With HSE06, we obtain for GaB2NAs2 in P3m1, no. 156 a bulk modulus of 150 GPa.